Simulation summary

We ran HSE06 on AgZrGe2 [#129] and found that its DOS within ~0.2 eV of EF is 0.390 states/eV per atom, its VRH shear modulus G is 66.86 GPa, its E_VRH is 168.3 GPa, its c11 is 195.8 GPa, its c12 is 100.9 GPa and its c13 is 74.85 GPa. When SnPtCd [#216] is calculated with r²SCAN, the DOS within ~0.2 eV of EF is 0.382 states/eV per atom, the ⟨vF⟩ is 11.06 10⁵ m/s, the VRH shear modulus G is 26.18 GPa, the E_VRH is 72.59 GPa, the c11 is 138.8 GPa and the c12 is 90.20 GPa. When Ni7Cu2 [C2/m] is calculated with r²SCAN, the DOS within ~0.2 eV of EF is 1.080 states/eV per atom, the spin polarization P close to the Fermi level is -71.69 % and the largest single-site spin moment (m_max) is 0.712 μB. We ran r²SCAN on NiHfSi2 [#31] (with the lattice vectors of NiPtSi2) and found that its DOS within ~0.2 eV of EF is 0.281 states/eV per atom. When La3AuN3 [P4/mmm] is calculated with PBEsol, the DOS within ~0.2 eV of EF is 0.265 states/eV per atom. When AuMo3 [#223] is calculated with r²SCAN, the DOS within ~0.2 eV of EF is 0.722 states/eV per atom, the VRH shear modulus G is 69.80 GPa, the E_VRH is 192.1 GPa, the c11 is 467.0 GPa, the c12 is 153.3 GPa and the c44 is 37.74 GPa. We ran optB86b-vdW on GaNi2Ti [#123] (-1.6% (001) biaxial strain) and found that its DOS within ~0.2 eV of EF is 0.834 states/eV per atom and its ⟨vF⟩ is 2.970 10⁵ m/s. We ran PBEsol on GaNiMg2O6 [#146] (remark: doubtful: the average over energy may be far from the value at the Fermi level itself, and can even change the other way) and found that its DOS within ~0.2 eV of EF is 0.577 states/eV per atom and its spin polarization P close to the Fermi level is -69.67 %. We ran rev-vdW-DF2 on Heusler SnCuNi2 (uniaxially strained by +1% along [110]) and found that its DOS within ~0.2 eV of EF is 0.536 states/eV per atom and its ⟨vF⟩ is 6.262 10⁵ m/s. When NiPt2Ru3 [#156] is calculated with OFR2, the DOS within ~0.2 eV of EF is 1.266 states/eV per atom. When CuSiP2 [#122] (uniaxial ε_[100] = -3.6%, ε⊥ = 0) is calculated with HSE06, the DOS within ~0.2 eV of EF is 0.407 states/eV per atom. We ran r2SCAN+rVV10 on Al4NiPtRu2 [#99] (with the lattice vectors of Ru2CoNiAl4) and found that its DOS within ~0.2 eV of EF is 0.345 states/eV per atom. We ran HSE06+D3(BJ) on 1T-HfTe2 [P-3m1] (+0.75% shear strain between [1-100] and [11-20]) (remark: doubtful: the k-mesh, or the interpolation on it, may be too coarse) and found that its DOS within ~0.2 eV of EF is 0.087 states/eV per atom. We ran rev-vdW-DF2 on a sheet of MoTaS2Se2 and found that its DOS within ~0.2 eV of EF is 0.570 states/eV per atom. When Pt3Al4 [R-3m] (on the lattice of Rh3Al4) is calculated with MS2, the DOS within ~0.2 eV of EF is 0.337 states/eV per atom. When tetragonal IrTi (uniaxial ε_[001] = -2.4%, ε⊥ = 0) is calculated with r²SCAN, the DOS within ~0.2 eV of EF is 0.882 states/eV per atom, the ⟨vF⟩ is 4.472 10⁵ m/s and the σ (uniaxial, tension positive) is -9.074 GPa.